DFT results

| compound | symmetry | case | functional | magnetic moment [μB per atom] |
|---|---|---|---|---|
| sodium manganese indium selenide (NaMn2InSe4) | I-42m, tetragonal | - | optB88-vdW | 0.0 |
| vanadium manganese silver oxide (V4Mn3AgO12) | C2/m, monoclinic | - | PBE+U | 0.9 |
| FePtNi6 | P4/mmm | -4.5% biaxial strain in the (001) plane | WC | 0.8 |
| HfMoWTiO8 | Pmmm | +1% biaxial strain in the (100) plane | GGA-PBE | 0.2 |
| bismuth iron aluminum oxide (BiFe2AlO6) | R3, rhombohedral | biaxially strained by -4.5% in the (0001) plane | HSE06 | 0.0 |
| L10-ordered MnGa | - | - | LDA | 1.2 |
| MoSnS2Se2 | P3m1, trigonal | using the ZrSnS2Se2 cell parameters | LAK | 0.3 |
| wüstite (iron(II) oxide) | - | - | r²SCAN | 2.0 |
| FePtNi | P3m1 | +1% biaxial strain in the (0001) plane | LDA | 1.2 |
| Ru2FeTa intermetallic | Fm-3m, cubic | - | r²SCAN | 1.2 |
| VO2 (vanadium dioxide) | Pnma, orthorhombic | - | GGA-PBEsol | 0.3 |
| PVO3 | P4mm, tetragonal | at 5 GPa | SCAN | 0.2 |
| TaVS5 | Pm | - | GGA-PBE | 0.0 |
| VSe (vanadium monoselenide) | Cmcm, orthorhombic | at 8 GPa | LDA | 0.0 |
| NiHgF3 | Pm-3m | - | r²SCAN | 0.5 |
| barium vanadium oxide (Ba3VO5) | I4/mcm, tetragonal | - | LDA | 0.1 |
| KCrAs2S7 | C2, monoclinic | - | GGA-PBE | 0.3 |
| HgCrSbO4 | Pnma, orthorhombic | - | PBE+U | 0.0 |
| hafnium zirconium chromium nitride (HfZr2CrN4) | C2/m, monoclinic | using the HfZr2TiN4 cell parameters | r²SCAN | 0.3 |
| Cr2Te2O9 | Fdd2, orthorhombic | - | r²SCAN | 0.2 |
| scandium bismuth iron oxide (ScBiFe2O6) | R3, rhombohedral | collinear AFM, moments changing sign from one (0001) plane to the next | LDA | 0.0 |
| CrSi2 | Fm-3m | - | r²SCAN | 1.1 |
| Fe6Co2PtNi3 intermetallic | Pm, monoclinic | biaxially strained by -1.2% in the (001) plane | GGA-PBE | 1.8 |
| sodium calcium iron fluoride (NaCaFeF6) | P-31c, trigonal | - | PBE+U | 0.6 |
| copper zinc oxide (CuZn5O6) | P3m1, trigonal | - | WC | 0.0 |
| VSe2 (vanadium diselenide) | P-3m1, trigonal | using the SnSe2 cell parameters | PBE+D3(BJ) | 0.4 |
| strontium nickel aluminum oxide (Sr2NiAlO5) | Ima2, orthorhombic | - | PBE+U | 0.1 |
| Mn2FePd intermetallic | P4/mmm, tetragonal | using the Mn2FeNi cell parameters | TPSS | 1.8 |
| Ruddlesden–Popper bilayer strontium ruthenate | I4/mmm, tetragonal | -1.2% strain applied along the [001] axis | GGA-PBEsol | 0.3 |
| CdCr2As2O10 | Fddd, orthorhombic | - | PBE+U | 0.3 |
| LaScFe4 | F-43m | - | RPBE | 1.3 |
| HfZrVSe6 | - | sheet | PW91 | 0.2 |